We ran DFT (r2SCAN) on AuFr₂Br₅ (P4/mmm) (remark: the magnetic order is undecided) and found that its net moment is 0.0 μB per atom.